DFT results

* RuCl₂(CO)₃ adsorbed on O-precovered Ru(0001) with 10.1 O atoms per nm², 1.59 nm² cell: rev-vdW-DF2 (remark: this method missed its lab check on clean surfaces; an adsorbed state may be short-lived; it may split as it lands; the clean surface's cell may differ in width; it binds differently on the clean surface) change in adsorption energy relative to the clean surface (positive = weaker binding) 2.31 eV
* SiH₂I/N(CH₃)₂-covered tetragonal WSi₂(112) (Si-terminated, 4.0 N(CH₃)₂/nm²), 1.24 nm² cell: rev-vdW-DF2 (remark: this method missed its lab check on clean surfaces; an adsorbed state may be short-lived) change in adsorption energy relative to the clean surface (positive = weaker binding) 0.53 eV
* H2O adsorbed on Rh(111) precovered with 1.9 (MeCp) per nm², 1.57 nm² cell: optB88-vdW//rev-vdW-DF2 (remark: the same calculation in rev-vdW-DF2 missed its lab check on clean surfaces; the clean surface's cell may differ in width; it binds differently on the clean surface) change in adsorption energy relative to the clean surface (positive = weaker binding) 0.05 eV
* SiHI₃ on δ-Ni₂Si(100) in the b < a < c setting, Ni-terminated, precovered with Si (15.3 nm⁻²), 1.05 nm² cell: r2SCAN+rVV10//rev-vdW-DF2 (remark: the same calculation in rev-vdW-DF2 missed its lab check on clean surfaces; an adsorbed state may be short-lived; it may split as it lands; the clean surface was searched harder than the layer; it binds differently on the clean surface) change in adsorption energy relative to the clean surface (positive = weaker binding) 1.87 eV
* AlCl₃ adsorbed on the mixed aluminum/scandium-terminated (111) face of Al₃Sc already covered with 5.2 iodine atoms per square nanometer, 1.16 nm² cell: r2SCAN+rVV10//rev-vdW-DF2 (remark: the same calculation in rev-vdW-DF2 missed its lab check on clean surfaces; it binds differently on the clean surface) change in adsorption energy relative to the clean surface (positive = weaker binding) 0.81 eV
* AlH3(N(CH3)3) adsorbed on Mo(110) precovered with 5.3 I per nm², 1.12 nm² cell: rev-vdW-DF2 (remark: this method missed its lab check on clean surfaces; it may split as it lands; an adsorbed state may be short-lived) change in adsorption energy relative to the clean surface (positive = weaker binding) 1.10 eV
* Si3H8 adsorbed on Si-terminated TaSi2(10-12) precovered with 7.9 CH3O per nm², 1.53 nm² cell: RPBE//rev-vdW-DF2 (remark: the same calculation in rev-vdW-DF2 missed its lab check on clean surfaces; the surface itself rearranges; the layer rearranges into a lower form than its reference; an adsorbed state may be short-lived; it may split as it lands; the layer has a lower arrangement that the search missed; the search may have missed a lower arrangement of the layer; may include a further rebuilding of the surface; the clean surface was searched harder than the layer; it binds differently on the clean surface) change in adsorption energy relative to the clean surface (positive = weaker binding) 0.33 eV
* SiH3Cl adsorbed on Co/Si-terminated CoSi(100) precovered with 8.5 Cl per nm², 1.17 nm² cell: rev-vdW-DF2 (remark: this method missed its lab check on clean surfaces; the surface itself rearranges; an adsorbed state may be short-lived; it may split as it lands; it binds differently on the clean surface) change in adsorption energy relative to the clean surface (positive = weaker binding) 1.29 eV
* atomic O adsorbed on Ir(211) precovered with 1.6 hfac per nm², 1.82 nm² cell, hfac: hexafluoroacetylacetonate: r2SCAN+rVV10//rev-vdW-DF2 (remark: the same calculation in rev-vdW-DF2 missed its lab check on clean surfaces; the clean surface's cell may differ in width) change in adsorption energy relative to the clean surface (positive = weaker binding) 0.27 eV
* SiH on the Si-terminated (110) surface of Mo₃Si precovered with 5.9 O/nm², 1.35 nm² cell: rev-vdW-DF2 (remark: this method missed its lab check on clean surfaces; an adsorbed state may be short-lived) change in adsorption energy relative to the clean surface (positive = weaker binding) 0.16 eV
* Al(C₂H₅)₃ on Al/Co-terminated CoAl(110) in the presence of preadsorbed C₂H₅ (4.4 × 10¹⁴ cm⁻²), 0.91 nm² cell: r2SCAN+rVV10//rev-vdW-DF2 (remark: the same calculation in rev-vdW-DF2 missed its lab check on clean surfaces; an adsorbed state may be short-lived; it may split as it lands; the slab's lower magnetic state isn't used; it binds differently on the clean surface) change in adsorption energy relative to the clean surface (positive = weaker binding) 1.17 eV
* SiH2Cl adsorbed on Si-terminated tetragonal MoSi2(112) precovered with 16.9 F per nm², 1.24 nm² cell: optB88-vdW//rev-vdW-DF2 (remark: the same calculation in rev-vdW-DF2 missed its lab check on clean surfaces; the surface itself rearranges; the layer rearranges into a higher form than its reference, and a lower one may exist; an adsorbed state may be short-lived; the layer has a lower arrangement that the search missed; may include a further rebuilding of the surface) change in adsorption energy relative to the clean surface (positive = weaker binding) 1.48 eV
* atomic H adsorbed on Si-terminated CoSi2(111) precovered with 2.7 (Cp) per nm², 1.49 nm² cell: rev-vdW-DF2 (remark: this method missed its lab check on clean surfaces; the search may have missed a lower arrangement of the layer; the clean surface's cell may differ in width) change in adsorption energy relative to the clean surface (positive = weaker binding) -0.01 eV
* Pt(CH3)3Cp adsorbed on Si-terminated PtSi(011) (axes b < a < c) precovered with 3.8 CH3 per nm², 1.58 nm² cell: rev-vdW-DF2 (remark: this method missed its lab check on clean surfaces; it binds differently on the clean surface) change in adsorption energy relative to the clean surface (positive = weaker binding) -0.74 eV
* SiH4 adsorbed on Si-terminated C54-TiSi2(111) precovered with 10.3 CH3 per nm², 1.36 nm² cell: r2SCAN+rVV10//rev-vdW-DF2 (remark: the same calculation in rev-vdW-DF2 missed its lab check on clean surfaces; the surface itself rearranges; a pose with a barely broken bond is lower; an adsorbed state may be short-lived; the layer has a lower arrangement that the search missed; may include a further rebuilding of the surface) change in adsorption energy relative to the clean surface (positive = weaker binding) -0.03 eV
* SiH₂I₂ adsorbed on Ni/Si-terminated NiSi(111) precovered with 1.3 iPr-amd per nm², 1.54 nm² cell, iPr-amd: N,N'-diisopropylacetamidinate: optB88-vdW//rev-vdW-DF2 (remark: the same calculation in rev-vdW-DF2 missed its lab check on clean surfaces; an adsorbed state may be short-lived; the clean surface's cell may differ in width; it binds differently on the clean surface) change in adsorption energy relative to the clean surface (positive = weaker binding) -0.06 eV
* Nb(CH₃)₃Cl₂ on the Si-terminated (101̄2) surface of NbSi₂ precovered with 5.2 I/nm², 1.53 nm² cell: RPBE//rev-vdW-DF2 (remark: the same calculation in rev-vdW-DF2 missed its lab check on clean surfaces; it binds differently on the clean surface) change in adsorption energy relative to the clean surface (positive = weaker binding) -0.20 eV
* Si3H8 adsorbed on Ru/Si-terminated CsCl-type RuSi(110) precovered with 6.2 CO per nm², 0.97 nm² cell: rev-vdW-DF2 (remark: this method missed its lab check on clean surfaces; it may split as it lands; an adsorbate has partly split) change in adsorption energy relative to the clean surface (positive = weaker binding) 2.66 eV
* SiH4 adsorbed on Si-terminated MnP-type RhSi(011) (axes b < a < c) precovered with 12.6 Si per nm², 1.58 nm² cell: optB88-vdW//rev-vdW-DF2 (remark: the same calculation in rev-vdW-DF2 missed its lab check on clean surfaces; the search may have missed a lower arrangement of the layer; it binds differently on the clean surface) change in adsorption energy relative to the clean surface (positive = weaker binding) 0.05 eV
* Rh(CH₂CHCH₂)(CO)₂(ads) on (Al,Rh)-terminated RhAl(110) with preadsorbed Al (15.8 nm⁻²), 1.01 nm² cell: RPBE//rev-vdW-DF2 (remark: the same calculation in rev-vdW-DF2 missed its lab check on clean surfaces; the surface itself rearranges; it binds differently on the clean surface) change in adsorption energy relative to the clean surface (positive = weaker binding) 0.99 eV
* Al(C₂H₅)₃ adsorbed on Al-terminated RuAl(100) precovered with 3.1 (Cp) per nm², 1.61 nm² cell: RPBE//rev-vdW-DF2 (remark: the same calculation in rev-vdW-DF2 missed its lab check on clean surfaces; the clean surface's cell may differ in width; it binds differently on the clean surface) change in adsorption energy relative to the clean surface (positive = weaker binding) 0.70 eV
* Al(N(CH3)2)3 adsorbed on Al/Ni-terminated NiAl(110) precovered with 8.5 CO per nm², 1.64 nm² cell: r2SCAN+rVV10//rev-vdW-DF2 (remark: the same calculation in rev-vdW-DF2 missed its lab check on clean surfaces; it binds differently on the clean surface) change in adsorption energy relative to the clean surface (positive = weaker binding) 2.07 eV
* AlH(CH3)2 adsorbed on Al-terminated θ-CuAl2(001) precovered with 2.2 hfac per nm², 1.83 nm² cell, hfac: hexafluoroacetylacetonate: RPBE//rev-vdW-DF2 (remark: the same calculation in rev-vdW-DF2 missed its lab check on clean surfaces; the layer rearranges into a lower form than its reference; the search may have missed a lower arrangement of the layer; the clean surface's cell may differ in width) change in adsorption energy relative to the clean surface (positive = weaker binding) 0.63 eV
* SiH3Cl adsorbed on Si-terminated IrSi(011) (axes b < a < c) precovered with 2.5 CH2CHCH2 per nm², 1.57 nm² cell: r2SCAN+rVV10//rev-vdW-DF2 (remark: the same calculation in rev-vdW-DF2 missed its lab check on clean surfaces; an adsorbed state may be short-lived) change in adsorption energy relative to the clean surface (positive = weaker binding) 0.13 eV